Within r²SCAN, a pair made of B incorporated on the Si sublattice and P incorporated on the Si sublattice in 4H-silicon carbide (4H polytype, charge 0, on the Si site with 4 C at 1.89 to 1.90 Å and the Si site with 4 C at 1.88 to 1.89 Å) (remark: such values missed their lab check) is found to have an initial-state ΔBE(C 1s) vs. defect-free crystal (single atom at r = 1.0 Å from defect center) of 0.63 eV, an initial-state ΔBE(C 1s) vs. defect-free crystal (single atom at r = 2.0 Å from defect center) of -0.17 eV, an initial-state C 1s core-level shift (CLS) in binding energy vs. pristine bulk, mean over 2 atoms 2.4 Å from the defect centre of 0.78 eV, an initial-state Si 2p core-level shift (CLS) in binding energy vs. pristine bulk, mean over 3 atoms 2.6 Å from the defect centre of 0.00 eV, an initial-state C 1s core-level shift (CLS) in binding energy vs. pristine bulk, mean over 2 atoms 2.9 Å from the defect centre of -0.21 eV and an initial-state ΔBE(C 1s) vs. defect-free crystal (single atom at r = 3.2 Å from defect center) of 0.85 eV.
Within r²SCAN, a pair made of substitutional Si and a C vacancy in cubic carbon (C) in Fd-3m (defect charge of -2) (remark: such values missed their lab check) is found to have an initial-state C 1s core-level shift (CLS) in binding energy vs. pristine bulk, mean over 6 atoms 2.0 Å from the defect centre of -3.38 eV and an initial-state C 1s core-level shift (CLS) in binding energy vs. pristine bulk, mean over 10 atoms 2.7 Å from the defect centre of -1.79 eV.